Computed values

Task: estimate the DFT-r2SCAN result for an Os<sub>Fe</sub> center in CoFeScSi<sub>2</sub> in I-4m2 (1 out of 5).
Answer: density of states within about 0.4 eV of the Fermi level 0.510 states/eV per atom

Q: What does DFT-PBEsol give for the (110) NSZr<sub>4</sub> surface in I4<sub>1</sub>md (slab thickness = 8.4 Å)?
A: The work function is 3.15 eV.